Calculated properties

RPBE//ωB97M-V run on gas-phase reaction BHBr2 → BBr + HBr (remark: the same calculation in ωB97M-V missed its lab check on main-group barriers; the saddle lies below the separated products) finished: ΔH‡_298 (single step) = 291.7 kJ mol⁻¹
ωB97M-V//ωB97X-D3(BJ) run on gas-phase reaction MoO2Br2 + cyclo[OSiH2OSiH2OSiH2] → MoO2(OSiH2OSiH2OSiH2Br)Br, second reactant: a molecular model of a siloxane ring of three Si; surface modeled: silica (remark: not checked against measurements) finished: activation enthalpy ΔH‡ at 298 K for the singlet pathway from isolated reactants = 83.9 kJ mol⁻¹
CCSD(T)//PBE0-D3(BJ) run on gas-phase reaction PtMe2(cod) + NH3 → PtMe(NH2)(cod) + CH4, cod: 1,5-cyclooctadiene (remark: not checked against measurements; the barrier from the reactants' complex may be much higher) finished: ΔH^‡ at 298 K for one step, referenced to isolated reactants = 159.7 kJ mol⁻¹
r2SCAN-D4//ωB97X-D3(BJ) run on vapor-phase reaction of the acetylacetonate complex Ir(acac) with CH₃OH yielding IrH(CH₃O)(acac), acac: acetylacetonate (remark: the same calculation in ωB97M-V missed its lab check on activation energies) finished: activation enthalpy ΔH‡ at 298 K for the singlet pathway from isolated reactants = -89.4 kJ mol⁻¹